Computed values

According to GGA-PBEsol, Ba4Zr3PbO12 (space group Im-3m) (+1.6% uniaxial strain along [111], other dimensions held) has an E_strained − E_unstrained of 2.961 meV per atom and a longitudinal stress in uniaxial tension (+) or compression (−) of 3.944 GPa.
At the WC level, MgCdS2 (space group R3m) (-0.5% uniaxial strain along [0001]) shows an E_strained − E_unstrained of 0.123 meV per atom and a longitudinal stress in uniaxial tension (+) or compression (−) of -0.326 GPa.
At the SevenNet-l3i5 (machine-learned potential) level, Al4InN2P3 (space group R3m, #160) (under biaxial strain of +3% in the (10-10) plane) shows an E_strained − E_unstrained of 13.04 meV per atom and an average of the two in-plane principal stresses (tension taken as positive) of 4.053 GPa.
At the Stillinger-Weber (force field) level, CdSe3TeZn3 (space group P3m1, #156) ([11-20] axis strained uniaxially by -0.75%) shows an E_strained − E_unstrained of 0.415 meV per atom and a longitudinal stress in uniaxial tension (+) or compression (−) of -0.700 GPa.
At the r2SCAN+D3(BJ) level, 2H-stannic sulfide (under biaxial strain of -3% in the (0001) plane) shows an E_strained − E_unstrained of 23.17 meV per atom and an average of the two in-plane principal stresses (tension taken as positive) of -5.593 GPa.
At the r2SCAN+rVV10 level, ordered In0.75Al0.25N (space group P-43m, #215) (+2% (001) biaxial strain, out-of-plane dimension fixed) shows an E_strained − E_unstrained of 11.18 meV per atom and an average of the two in-plane principal stresses (tension taken as positive) of 6.275 GPa.
At the r²SCAN level, magnesium telluride (space group F-43m, #216) ([001] axis strained uniaxially by -3.6%) shows an E_strained − E_unstrained of 2.830 meV per atom and a longitudinal stress in uniaxial tension (+) or compression (−) of -0.715 GPa.
According to r2SCAN+SOC, ditantalum pentoxide (space group Pmmn, #59) (under biaxial strain of -3% in the (001) plane) has an E_strained − E_unstrained of 38.28 meV per atom and an average of the two in-plane principal stresses (tension taken as positive) of -14.37 GPa.
At the GGA-PBEsol level, MgZnO2 (space group R3m) (+1.2% biaxial strain in the (10-10) plane) shows an E_strained − E_unstrained of 1.635 meV per atom and an average of the two in-plane principal stresses (tension taken as positive) of 2.209 GPa.
At the GGA-PBEsol level, F6NiSr (space group R-3m, #166) (under biaxial strain of -3% in the (11-20) plane) shows an E_strained − E_unstrained of 8.745 meV per atom and an average of the two in-plane principal stresses (tension taken as positive) of -4.215 GPa.
According to PET-OMAD-S (machine-learned potential), Au2LaP2Sr (space group P-3m1, #164) ([11-20] axis strained uniaxially by -1.2%) has an E_strained − E_unstrained of 1.224 meV per atom and a longitudinal stress in uniaxial tension (+) or compression (−) of -1.462 GPa.
According to r²SCAN, AlIrMnTa (space group F-43m, #216) ([111] axis strained uniaxially by +0.75%) has an E_strained − E_unstrained of 0.898 meV per atom and a longitudinal stress in uniaxial tension (+) or compression (−) of 2.717 GPa.
At the GGA-PBEsol level, Al2As3In (space group Imm2, #44) (under biaxial strain of -3.6% in the (001) plane) shows an E_strained − E_unstrained of 20.61 meV per atom and an average of the two in-plane principal stresses (tension taken as positive) of -3.874 GPa.
At the optPBE-vdW level, LiNbO3-type magnesium titanium trioxide (+2% (10-10) biaxial strain, out-of-plane dimension fixed) shows an E_strained − E_unstrained of 8.363 meV per atom and an average of the two in-plane principal stresses (tension taken as positive) of 6.462 GPa.
At the GGA-PBEsol level, AlInN4Sc2 (space group Pm, #6) (under biaxial strain of +1% in the (010) plane) shows an E_strained − E_unstrained of 1.564 meV per atom and an average of the two in-plane principal stresses (tension taken as positive) of 2.057 GPa.
At the Vashishta (force field) level, zinc-blende InP (space group F-43m) (+2.4% uniaxial strain along [110]) shows an E_strained − E_unstrained of 3.639 meV per atom and a longitudinal stress in uniaxial tension (+) or compression (−) of 1.904 GPa.
According to HSE, CaMo2O5 (space group P21/m) (+1.5% biaxial strain in the (100) plane) (remark: doubtful: the cell isn't fully relaxed) has an E_strained − E_unstrained of 4.809 meV per atom and an average of the two in-plane principal stresses (tension taken as positive) of 3.842 GPa.
At the GGA-PBEsol level, L-FMg2N (under biaxial strain of +2% in the (110) plane) shows an E_strained − E_unstrained of 6.132 meV per atom and an average of the two in-plane principal stresses (tension taken as positive) of 4.696 GPa.
At the PET-OMat-S+D3(BJ) (machine-learned potential) level, copper trifluoride (space group C2/m, #12) (under biaxial strain of -2.4% in the (001) plane) shows an E_strained − E_unstrained of 5.884 meV per atom and an average of the two in-plane principal stresses (tension taken as positive) of -3.159 GPa.
According to MACE-MPA-0 (machine-learned potential), rhombohedral divanadium trioxide (under biaxial strain of -2% in the (10-10) plane) has an E_strained − E_unstrained of 6.306 meV per atom and an average of the two in-plane principal stresses (tension taken as positive) of -4.779 GPa.
At the r²SCAN level, Sr2AlNbO6 (space group Fm-3m) (-1% biaxial strain in the (001) plane) shows an E_strained − E_unstrained of 2.898 meV per atom and an average of the two in-plane principal stresses (tension taken as positive) of -3.729 GPa.
According to optB88-vdW, CaP2Zn2 (space group P-3m1, #164) ([11-20] axis strained uniaxially by +1.5%) has an E_strained − E_unstrained of 1.812 meV per atom and a longitudinal stress in uniaxial tension (+) or compression (−) of 1.847 GPa.
According to GFN1-xTB (tight binding), Al4As2NP (space group P-42m, #111) (+2% (001) biaxial strain, out-of-plane dimension fixed) has an E_strained − E_unstrained of 7.291 meV per atom and an average of the two in-plane principal stresses (tension taken as positive) of 2.935 GPa.
At the r²SCAN level, Pb5SSe3Te (space group I4mm, #107) ([001] axis strained uniaxially by -1.5%) shows an E_strained − E_unstrained of 1.202 meV per atom and a longitudinal stress in uniaxial tension (+) or compression (−) of -0.828 GPa.
At the DFT-LDA level, Al5As3InSb3 (space group P3m1, #156) (under biaxial strain of -1.5% in the (11-20) plane) shows an E_strained − E_unstrained of 4.716 meV per atom and an average of the two in-plane principal stresses (tension taken as positive) of -1.944 GPa.
According to r²SCAN, BInN2 (space group P-4m2, #115) ([001] axis strained uniaxially by +3%) has an E_strained − E_unstrained of 9.537 meV per atom and a longitudinal stress in uniaxial tension (+) or compression (−) of 10.57 GPa.
According to PET-OMAD-S (machine-learned potential), CGe13 (space group I-4m2, #119) (+2% (001) biaxial strain, out-of-plane dimension fixed) has an E_strained − E_unstrained of 8.045 meV per atom and an average of the two in-plane principal stresses (tension taken as positive) of 2.981 GPa.
At the PET-MAD-S 1.6+D3(BJ) (machine-learned potential) level, HfO8Si2Ti (space group C222, #21) ([010] axis strained uniaxially by -2.25%) shows an E_strained − E_unstrained of 3.526 meV per atom and a longitudinal stress in uniaxial tension (+) or compression (−) of -4.657 GPa.
At the r2SCAN+D4 level, NaCuC2 (space group P4/mmm) (-0.5% uniaxial strain along [100]) shows an E_strained − E_unstrained of 0.056 meV per atom and a longitudinal stress in uniaxial tension (+) or compression (−) of -0.215 GPa.
At the MACE-MPA-0 (machine-learned potential) level, K2Li2PtO4 (space group C2/m) (+1% uniaxial strain along [001], other dimensions held) shows an E_strained − E_unstrained of 0.416 meV per atom and a longitudinal stress in uniaxial tension (+) or compression (−) of 1.033 GPa.
At the HISS level, MnPt8 (space group I4/mmm, #139) (+6.75% shear deformation between [100] and [001]) (remark: doubtful) shows an E_strained − E_unstrained of 26.98 meV per atom and a shear stress σs of 8.495 GPa.
According to r²SCAN, Br6K2LaRb (space group R3, #146) (under biaxial strain of -0.5% in the (0001) plane) has an E_strained − E_unstrained of 0.121 meV per atom and an average of the two in-plane principal stresses (tension taken as positive) of -0.092 GPa.